An O atom (bonded to 1 In, 1 Ga and 1 Zn; 3.28 Å from the defect) at an O vacancy holding two H (charge +2; as one H on metal and a hydroxyl; the missing O was bonded to 3 In and 1 Ga; nearest metals Ga at 1.9 Å, In at 2.3 Å, In at 2.4 Å, In at 2.6 Å and In at 3.5 Å) in amorphous InGaZnO4 of low density (5.53 g/cm³) was studied in LAK on r²SCAN geometries (remark: such values missed their lab check; a learned potential made the glass; includes a lasting rearrangement of the glass), where its quadrupole coupling C_Q of ¹⁷O equals 3.69 MHz.